Computed values

Calculations on SbB₅P₆ (#38) with TPSS yield a density of states within about 0.4 eV of the Fermi level of 0.276 states/eV per atom.

With WC, we obtain for LaYN2 (P4/mmm) a density of states within about 0.4 eV of the Fermi level of 0.133 states/eV per atom and an energy relative to the C2/m order of 37.76 meV/atom.

With DFT (r2SCAN), we obtain for SnSTe (P3m1) (+3% uniaxial strain along [0001], other dimensions held) a density of states within about 0.4 eV of the Fermi level of 0.268 states/eV per atom.

Calculations on Ta5MoC6 (Cmmm) with WC yield a density of states within about 0.4 eV of the Fermi level of 0.358 states/eV per atom.

Calculations on the tungsten rhenium oxide WReO₆ (#127) with DFT-PBEsol yield a density of states within about 0.4 eV of the Fermi level of 0.162 states/eV per atom.

With LAK, we obtain for HfCrO2 (P321) a density of states within about 0.4 eV of the Fermi level of 0.399 states/eV per atom, a spin polarisation near the Fermi level of 46.04 % and a largest spin moment on one atom of 3.081 μB.

With DFT-PBE, we obtain for the palladium nickel silicide PdNi₇Si₈ (#6) (+1% equibiaxial strain in (010), other strain components zero) a density of states within about 0.4 eV of the Fermi level of 0.312 states/eV per atom, an energy relative to the unstrained cell of 2.434 meV/atom and a mean in-plane stress, positive in tension of 3.153 GPa.

With r2SCAN+D3(BJ), we obtain for A7 antimony (R3̄m symmetry prior to optimization) (remark: doubtful) a density of states within about 0.4 eV of the Fermi level of 0.179 states/eV per atom.

Calculations on ordered Hf₀.₂₅Zr₀.₇₅Se₂ (#123) with DFT-PBEsol (remark: doubtful) yield a density of states within about 0.4 eV of the Fermi level of 0.454 states/eV per atom.

Calculations on Nb2CN (P4/mmm) with LDA (VWN) yield a density of states within about 0.4 eV of the Fermi level of 0.430 states/eV per atom.

With DFT-PBEsol, we obtain for the niobium tungsten oxide Nb₃WO₈ (#12) (-1.5% isotropic strain within the (001) plane) a density of states within about 0.4 eV of the Fermi level of 0.426 states/eV per atom, an energy relative to the unstrained cell of 4.554 meV/atom and a mean in-plane stress, positive in tension of -4.367 GPa.

With SCAN, we obtain for the cobalt nickel silicide Co₃NiSi₈ (#139) (+2% isotropic strain within the (001) plane) a density of states within about 0.4 eV of the Fermi level of 0.244 states/eV per atom, an energy relative to the unstrained cell of 7.404 meV/atom and a mean in-plane stress, positive in tension of 4.425 GPa.

Calculations on the lithium cobalt nickel oxide Li₃Co₂NiO₆ (#12) (+1.6% equibiaxial strain in (001), other strain components zero) with DFT-PBEsol (remark: doubtful) yield a density of states within about 0.4 eV of the Fermi level of 0.450 states/eV per atom.

Calculations on Zr₅HfCN₅ (#156) (+3% strain applied along the [11̄00] axis) with DFT-PBEsol yield a density of states within about 0.4 eV of the Fermi level of 0.297 states/eV per atom, an energy relative to the unstrained cell of 11.94 meV/atom and a uniaxial stress, positive in tension of 11.11 GPa.

With DFT-PBEsol, we obtain for rhombohedral boron subnitride B₁₃N₂ (under 8 GPa pressure) a density of states within about 0.4 eV of the Fermi level of 0.174 states/eV per atom.

Calculations on the palladium cobalt silicide PdCoSi₂ (#99) with DFT-PBE (remark: doubtful: the average over energy may be far from the value at the Fermi level itself, and can even change the other way) yield a density of states within about 0.4 eV of the Fermi level of 0.456 states/eV per atom.